Calculated properties

## tetragonal Ca$_{2}$YAg (110) (No. 99), 7.7 Å thin film
HSE06 results
computed band gap: 0.00 eV

## tetragonal PbTiO$_{3}$ (No. 99)
mBEEF results
remark: doubtful: it relaxed to a cell whose proportions differ from the given one's by over 8%
computed band gap: 2.41 eV

## orthorhombic CaMg$_{5}$ZnCu (No. 44)
HSE06 results
computed band gap: 0.00 eV

## RbLiRuF6 (P312), (11-20) surface, 5.3 Å film
HSE06 results
remark: doubtful: the run may have ended in a false, metastable or unconverged electronic or spin state
computed band gap: 2.58 eV

## CsLaPbF6 (P321)
r2SCAN results
computed band gap: 5.36 eV

## monoclinic MgCd$_{3}$S$_{3}$Se (010) (No. 8), 10.3 Å thin film
HSE06 results
computed band gap: 2.79 eV

## orthorhombic BaScAuS$_{3}$ (No. 63)
HISS results
computed band gap: 2.37 eV

## AgSnInSe3 (Cmcm)
HISS results
computed band gap: 1.46 eV